Calculated properties

r²SCAN, from the Fermi surface gives D023 HfAl3 a mean plasma energy ħω_p of 4.66 eV.